Calculated properties

Task: estimate the collision-limit rate theory on CCSD(T)//ωB97X-D3(BJ) result for the homogeneous gas reaction in which TaH3F2 and BH3 swap ligands to yield TaH4F and BH2F (remark: not checked against measurements; no saddle was found, and the real rate may be far lower; the pair may be trapped as a complex).
Answer: log10 of an upper bound on the rate constant in cm³ molecule⁻¹ s⁻¹ (100 °C, high-pressure limit) -20.3, log10 of an upper bound on the rate constant in cm³ molecule⁻¹ s⁻¹ (200 °C, high-pressure limit) -17.7, log10 of an upper bound on the rate constant in cm³ molecule⁻¹ s⁻¹ (300 °C, high-pressure limit) -15.9 and log10 of an upper bound on the rate constant in cm³ molecule⁻¹ s⁻¹ (400 °C, high-pressure limit) -14.7

Q: What does collision theory for hard spheres 5 Å across give for the gas-phase abstraction pathway from NiCl2 + SiCl3 to NiCl + SiCl4 (remark: not checked against measurements; no saddle was found, and the real rate may be far lower)?
A: The log10 of an upper bound on the rate constant in cm³ molecule⁻¹ s⁻¹ (100 °C, high-pressure limit) is -9.6, the log10 of an upper bound on the rate constant in cm³ molecule⁻¹ s⁻¹ (200 °C, high-pressure limit) is -9.5, the log10 of an upper bound on the rate constant in cm³ molecule⁻¹ s⁻¹ (300 °C, high-pressure limit) is -9.5 and the log10 of an upper bound on the rate constant in cm³ molecule⁻¹ s⁻¹ (400 °C, high-pressure limit) is -9.4.

Task: estimate the collision-limit rate theory on PBE0-D3(BJ)//ωB97X-D3(BJ) result for the gas-phase ligand exchange HfHCl3 + AlH3 → HfH2Cl2 + AlH2Cl (remark: not checked against measurements; no saddle was found, and the real rate may be far lower; the pair may be trapped as a complex).
Answer: log10 of an upper bound on the rate constant in cm³ molecule⁻¹ s⁻¹ (100 °C, high-pressure limit) -15.3, log10 of an upper bound on the rate constant in cm³ molecule⁻¹ s⁻¹ (200 °C, high-pressure limit) -13.8, log10 of an upper bound on the rate constant in cm³ molecule⁻¹ s⁻¹ (300 °C, high-pressure limit) -12.8 and log10 of an upper bound on the rate constant in cm³ molecule⁻¹ s⁻¹ (400 °C, high-pressure limit) -12.0

Q: What does collision-limit rate theory on PBE0-D3(BJ)//ωB97X-D3(BJ) give for the gas-phase protolysis Co(acac)2 + (CH3)3CNH2 → Co((CH3)3CNH)(acac) + Hacac (Hacac: acetylacetone (enol), acac: acetylacetonate) (remark: the same calculation in ωB97M-V missed its lab check on rates; no saddle was found, and the real rate may be far lower)?
A: The log10 of an upper bound on the rate constant in cm³ molecule⁻¹ s⁻¹ (100 °C, high-pressure limit) is -28.0, the log10 of an upper bound on the rate constant in cm³ molecule⁻¹ s⁻¹ (200 °C, high-pressure limit) is -23.8, the log10 of an upper bound on the rate constant in cm³ molecule⁻¹ s⁻¹ (300 °C, high-pressure limit) is -21.1 and the log10 of an upper bound on the rate constant in cm³ molecule⁻¹ s⁻¹ (400 °C, high-pressure limit) is -19.1.

Task: estimate the collision theory for hard spheres 5 Å across result for the gas-phase abstraction pathway from RuH2(PF3)4 + NH2 to RuH(PF3)4 + NH3 (remark: not checked against measurements; no saddle was found, and the real rate may be far lower; one step's saddle wasn't found in DFT).
Answer: log10 of an upper bound on the rate constant in cm³ molecule⁻¹ s⁻¹ (100 °C, high-pressure limit) -9.3, log10 of an upper bound on the rate constant in cm³ molecule⁻¹ s⁻¹ (200 °C, high-pressure limit) -9.2, log10 of an upper bound on the rate constant in cm³ molecule⁻¹ s⁻¹ (300 °C, high-pressure limit) -9.2 and log10 of an upper bound on the rate constant in cm³ molecule⁻¹ s⁻¹ (400 °C, high-pressure limit) -9.1

Q: What does collision-limit rate theory on r2SCAN-D4//ωB97X-D3(BJ) give for the homogeneous gas reaction in which ZrH3Cl and SiH4 swap ligands to yield ZrH4 and SiH3Cl (remark: not checked against measurements; no saddle was found, and the real rate may be far lower)?
A: The log10 of an upper bound on the rate constant in cm³ molecule⁻¹ s⁻¹ (100 °C, high-pressure limit) is -29.6, the log10 of an upper bound on the rate constant in cm³ molecule⁻¹ s⁻¹ (200 °C, high-pressure limit) is -25.3, the log10 of an upper bound on the rate constant in cm³ molecule⁻¹ s⁻¹ (300 °C, high-pressure limit) is -22.5 and the log10 of an upper bound on the rate constant in cm³ molecule⁻¹ s⁻¹ (400 °C, high-pressure limit) is -20.5.

Task: estimate the collision theory for hard spheres 5 Å across result for the gas-phase ligand exchange Co(Me-amd)2 + AlCl3 → Co(Me-amd)Cl + Al(Me-amd)Cl2 (Me-amd: N,N'-dimethylacetamidinate) (remark: not checked against measurements; no saddle was found, and the real rate may be far lower; the pair may be trapped as a complex).
Answer: log10 of an upper bound on the rate constant in cm³ molecule⁻¹ s⁻¹ (100 °C, high-pressure limit) -9.6, log10 of an upper bound on the rate constant in cm³ molecule⁻¹ s⁻¹ (200 °C, high-pressure limit) -9.6, log10 of an upper bound on the rate constant in cm³ molecule⁻¹ s⁻¹ (300 °C, high-pressure limit) -9.5 and log10 of an upper bound on the rate constant in cm³ molecule⁻¹ s⁻¹ (400 °C, high-pressure limit) -9.5

Task: estimate the collision-limit rate theory on PW6B95-D3(BJ)//ωB97X-D3(BJ) result for the gas-phase elimination of N,N'-dimethylacetamidine from Ir(Me-amd)(CO)2 + HI, forming IrI(CO)2 (HMe-amd: N,N'-dimethylacetamidine, Me-amd: N,N'-dimethylacetamidinate) (remark: the same calculation in ωB97M-V missed its lab check on rates; no saddle was found, and the real rate may be far lower; the pair may be trapped as a complex; a second search found a slower path, over a saddle).
Answer: log10 of an upper bound on the rate constant in cm³ molecule⁻¹ s⁻¹ (100 °C, high-pressure limit) -12.8, log10 of an upper bound on the rate constant in cm³ molecule⁻¹ s⁻¹ (200 °C, high-pressure limit) -11.4, log10 of an upper bound on the rate constant in cm³ molecule⁻¹ s⁻¹ (300 °C, high-pressure limit) -10.5 and log10 of an upper bound on the rate constant in cm³ molecule⁻¹ s⁻¹ (400 °C, high-pressure limit) -10.0